First-principles data

According to HSE06 on r2SCAN geometries, an In atom (neighbours O at 2.12, 2.22, 2.23, 2.24 and 2.60 Å; H at 1.87 Å; nearest metal Zn at 3.36 Å; 1.87 Å from the defect) at interstitial H (charge -1; as H on metal; nearest metals In at 1.9 Å, In at 1.9 Å, Zn at 3.5 Å, Zn at 3.5 Å and In at 3.6 Å) in amorphous In-Ga-Zn-O (In:Ga:Zn = 4:2:3) (remark: such values missed their lab check, which had only other elements; a learned potential made the glass; usually not the lowest form at this charge; includes a lasting rearrangement of the glass) has a QCC C_Q for In-115 of -180 MHz and an EFG tensor asymmetry of 0.60.

At the PBE0-D3(BJ)/SMD//B3LYP-D4 level, the aqueous cleavage of the Si-H bond of Si(OSiH3)3-H (a cluster model of silicon's native oxide) by acid hydrolysis with H3O⁺ (explicit solvation by 3 further H2O, 1 mol dm⁻³ etchant, by an associative mechanism) (remark: this method missed its lab check; probably too high, as the hydronium must stay beside the bond) shows a G_rel of the reactant complex (RC) at 25 °C, with the infinitely separated reactants set to zero of 37.0 kJ mol⁻¹, a ΔG‡(TS1) vs. separated reactants (Si–O formation, 25 °C) of 100.3 kJ mol⁻¹, a G(adduct intermediate) − G(separated reactants) at 25 °C of 96.7 kJ mol⁻¹, a G_rel of TS2 (Si-H scission, 2 H transfers, T = 25 °C, isolated reactants as zero) of 132.0 kJ mol⁻¹ and a Gibbs energy ΔG of the post-reactive complex relative to the reactants at infinite separation (25 °C) of -34.2 kJ mol⁻¹.